Simulation summary

cubic double perovskite strontium aluminum niobate | HSE06 | calculated widest gap in the density of states around E_F: 4.504 eV | calculated energy separation between the highest filled and lowest empty states: 4.504 eV
trigonal CoAs2O6 (P-31m, no. 162), (10-11) facet, 9.1 Å film | r2SCAN+rVV10 (remark: not the ground state) | conduction band minimum below the vacuum level: 5.19 eV
orthorhombic Ca2Zn3GaGe4 (C222, no. 21), mercury-for-zinc substitution (4-fold site), 1 in 9 | r2SCAN+SOC (remark: doubtful: it includes the strain energy of another functional's geometry) | substitution energy: 0.42 eV
monoclinic IrSb2 (P2_1/c, no. 14), (001) facet, 9.1 Å film | HSE06 (remark: doubtful) | E_vac − E_F: 4.72 eV
tetragonal Y3AgZn2 (P4/mmm, no. 123) | PET-OMat-S (machine-learned potential) | V/N: 23.3 Å^3/atom
MnFe9CoPt (P4mm), neutral Fe vacancy (site 3 of 6), 24-atom cell, from the pure elements | PET-OMat-S (machine-learned potential) | formation enthalpy: 2.09 eV
cubic LiZrNiIn (F-43m, no. 216), neutral zirconium monovacancy, 32-atom cell, from the pure elements | HSE06 (remark: doubtful: it includes the strain energy of another functional's geometry) | formation enthalpy: 2.13 eV
rhombohedral Ti3Co4Cu (R-3m, no. 166), neutral copper-on-titanium antisite (8-fold site), 32-atom cell, from the pure elements | LDA (remark: doubtful: it includes the strain energy of another functional's geometry) | formation enthalpy: 1.34 eV
tetragonal La5CoSn (P4/mmm, no. 123), neutral tin-on-cobalt antisite, 28-atom cell | PBEsol | electronic DOS in a window of about ±0.4 eV centered on the Fermi energy: 1.062 states/eV per atom
GdCuGe (P63/mmc) | PET-OMat-S (machine-learned potential) | lowest zone-centre optic mode frequency (negative when imaginary): -42.05 cm-1
tetragonal TaRu2In (P4/mmm, no. 123), germanium-for-indium substitution, 1 in 8 | r2SCAN | length of lattice vector a: 3.186 Å | unit cell dimension c: 6.270 Å | average bond length at the dopant site (14 nearest neighbors): 2.915 Å | ΔV_atom/V_atom: -1.070 %
NaGeCl3 (R3c), neutral Na vacancy, 30-atom cell, from the pure elements | HSE06 (remark: doubtful: it includes the strain energy of another functional's geometry) | formation enthalpy: 4.14 eV